DFT results

HSE06 on r2SCAN geometries predicts that an O atom (bonded to 1 In, 1 Ga and 1 Zn at 1.90 to 2.10 Å) in amorphous In-Ga-Zn oxide (In:Ga:Zn = 1:2:1) (defect-free, quenched sample 5) (remark: such values missed their lab check; a learned potential made the glass) has a ¹⁷O C_Q of 4.73 MHz.